| Compound | System | Functional | Remark | Quadrupole coupling C_Q of ¹⁷O [MHz] | Field-gradient asymmetry η |
|---|---|---|---|---|---|
| low-density amorphous structure of InGaZnO4 at 4.75 grams per cubic centimetre | O atom (bonded to 2 In and 1 Ga; 3.42 Å from the defect) at an O vacancy holding one H (charge -1; as H on metal; the missing O was bonded to 2 In, 1 Ga and 1 Zn; nearest metals Ga at 1.7 Å, Zn at 2.6 Å, In at 2.6 Å, In at 3.0 Å and Zn at 3.4 Å) | r2SCAN meta-GGA | such values missed their lab check; a learned potential made the glass; it may ionize in a larger cell; metals trap two of the electrons, and in HSE06 such forms are almost never as stable as charge +1; includes a lasting rearrangement of the glass | 5.03 | 0.59 |